Simulation summary

Q: What does r2SCAN+rVV10 with HSE06 band edges give for an Ag₂F(011̄1) (P3̄m1) contact to CdSe(110) (F4̄3m), lattice match 2 (remark: this method failed a lab check: a barrier's change between two metals on one substrate)?
A: The n-type barrier height is 0.0635 eV and the p-type barrier height is 1.33 eV.

Task: estimate the r2SCAN+rVV10 result for KZnF₃(100) (Pm3̄m) with a Pt(100) (Fm3̄m) overlayer.
Answer: shortest film–substrate distance 2.58 Å and interface dipole barrier 0.103 eV

Task: estimate the r2SCAN+rVV10 with HSE06 band edges result for the LaOBr/BiOBr vdW heterojunction (remark: this method failed a lab check: barrier for holes).
Answer: valence-band edge of BiOBr above that of LaOBr -0.0190 eV

Q: What does HSE06+SOC give for Zn₀.₆₈₇₅Cd₀.₃₁₂₅S₀.₃₁₂₅Se₀.₆₈₇₅/GaAs₀.₁₂₅P₀.₅Sb₀.₃₇₅, pseudomorphic on Ge(110)?
A: The valence-band edge of Zn₀.₆₈₇₅Cd₀.₃₁₂₅S₀.₃₁₂₅Se₀.₆₈₇₅ above that of GaAs₀.₁₂₅P₀.₅Sb₀.₃₇₅ is -1.27 eV, the calculated band gap E_g of Zn₀.₆₈₇₅Cd₀.₃₁₂₅S₀.₃₁₂₅Se₀.₆₈₇₅ is 2.12 eV and the calculated band gap E_g of GaAs₀.₁₂₅P₀.₅Sb₀.₃₇₅ is 1.26 eV.